Simulation summary

r2SCAN+rVV10 shifted to the HSE06 gap gives triclinic C18H24CdN10O6 (P-1) a long-wavelength index of refraction of 1.70, a high-frequency dielectric constant of 2.88, a 589 nm refractive index of 1.73, a zero-frequency electronic birefringence Δn(0) of 0.176, a double refraction for 589 nm light of 0.192 and a V_d of 36.
r2SCAN shifted to the HSE06 gap gives orthorhombic SbP5O14 (Pnma) a long-wavelength index of refraction of 1.69, a high-frequency dielectric constant of 2.84, a 589 nm refractive index of 1.71, a zero-frequency electronic birefringence Δn(0) of 0.013, a double refraction for 589 nm light of 0.014 and a V_d of 51.
r2SCAN+U shifted to the HSE06 gap predicts that AlCrNbO6 (P42nm) has a long-wavelength index of refraction of 2.50, a high-frequency dielectric constant of 6.26, a 589 nm refractive index of 2.89, a zero-frequency electronic birefringence Δn(0) of 0.010, a double refraction for 589 nm light of 0.309 and a photon energy hν at the 1 per micron onset of direct absorption of 1.67 eV.
r2SCAN shifted to the HSE06 gap gives monoclinic Zr3Ba2O8 (C2/m) a long-wavelength index of refraction of 1.90, a high-frequency dielectric constant of 3.63, a 589 nm refractive index of 1.94, a zero-frequency electronic birefringence Δn(0) of 0.068, a double refraction for 589 nm light of 0.074 and a V_d of 40.